Simulation summary

crystal & symmetry & system & method & result \\
\hline
intermetallic SrRu$_2$Ga$_2$ & #139 & - & PBEsol+DMFT & calculated band-gap energy 0.00 eV \\
Ga$_2$Li$_2$Se$_3$Te & #5 & - & GGA-PBEsol & compression modulus 36 GPa \\
ZrPdGe & P63mc & - & PET-OMAD-S (machine-learned potential) & Debye temperature (elastic) 333.4 K \\
Sc$_4$AsSe$_3$ & #65 & +3% uniaxial strain along [010], other dimensions held & WC & electronic density of states near the Fermi level (within about 0.2 eV) 0.519 states/eV per atom \\